compound  space group  case  method  result  experiment
hexagonal Pd2BiTe  No. 187  -  r2SCAN, from the Fermi surface  mean plasma frequency 5.24 eV  -
orthorhombic zirconium dioxide (ZrO2)  No. 29  -  PBE0  calculated band gap 6.3 eV  ZrO2 (phase not stated): band gap = 5.8 eV
monoclinic GaGeO3  No. 9  wavelength: 193, thickness: 2000, diameter: 50, bias: 3, gap: HSE06, bands: semilocal  AMSET (on r2SCAN's bands)  mobility of electrons in the photodiode 5.3 cm²/(V s); mobility of holes in the photodiode 1.2 cm²/(V s)  -
orthorhombic Cs2Pt3Se4  No. 69  -  r2SCAN+rVV10  net moment 0.0 μB per atom  -
huanzalaite (magnesium tungsten oxide)  -  -  HSE06, with r2SCAN's spin-orbit correction  calculated band gap in the photodiode 4.86 eV  -
monoclinic W17O47  No. 10  -  DFT-HSE06  net moment 0.0 μB per atom  -
Fe2MnSi  Fm-3m  -  DFT-r2SCAN  density 7.49 g/cm³; energy above competing phases 85 meV/atom; cohesive energy 4.49 eV/atom; states at Fermi level 0.58 per eV per atom  -
monoclinic InAl2Sb3  No. 9  -  r2SCANh  energy of formation -0.3 eV per atom  -